formula  case  theory  remark  imaginary wavenumber of He with the host held fixed, lowest of its three modes [cm-1]  intermediate of the three vibrational eigenfrequencies of the He atom in a static host [cm-1]  vibrational frequency ν_max of He (highest of 3 modes, fixed host) [cm-1]
single He atom inserted into amorphous Ti₄₂Si₈N₅₀  in one cell, at the highest saddle of the easiest endless path, with nearby atoms Ti 1.80, N 1.97, Ti 2.07, Ti 2.11 Å away  r²SCAN  a learned potential made the glass  123  686  982